Calculated properties

Calculations on LiAgO2 (lithium silver oxide) (space group C2/m) with r²SCAN yield a first-stage gravimetric O2 release capacity of 3.6 %.

Calculations on Sr2CoO4 (strontium cobalt oxide) (space group I4/mmm) with r²SCAN+U yield a first-stage gravimetric O2 release capacity of 1.9 %.

Calculations on Gd2CrO6 (gadolinium chromium oxide) (space group I-42m) with r²SCAN yield a first-stage gravimetric O2 release capacity of 5.2 %.